Computed values

At the rev-vdW-DF2 level, the band of the Si-H stretch of SiH bonded to three Si (2 modes per cell) at the reacting site before the step PH3(g) → PH2* + H* (at two bonded surface atoms (bare Si and bare Si)) on otherwise H-covered Si(110) (1.3 nm² cell) (remark: not checked against measurements) shows an IR intensity per cell from the dynamic dipole normal to the surface of 20 km/mol.